Calculated properties

| Crystal | Space group | Functional | Volume [Å³/atom] |
|---|---|---|---|
| Ga2GeTe | I-42d | DFT-PBEsol | 26.3 |